First-principles data

1. Aurivillius-phase SrBi2Ta2O9 (Cmc21, #36), calcium dopant on a strontium site (Ca_{Sr}): DFT (r2SCAN) QTAIM charge of the Ca atom with the defect in the 0 charge state 1.63 e